[r2SCAN meta-GGA] Ba2S5Y2 (No. 11): volume = 27.4 Å3/atom